At the HISS level, orthorhombic Al2O5Zr (Cmcm) shows a computed E_g (direct) of 7.589 eV, a reciprocal of the direction-averaged inverse hole effective mass of 1.093 m₀, a Hill-averaged shear modulus G_H of 81.40 GPa, a Hill-averaged Young's modulus of 212.1 GPa, a polycrystalline Poisson's ratio ν (Hill average) of 0.303 and a polycrystalline longitudinal sound velocity of 8.233 km s⁻¹.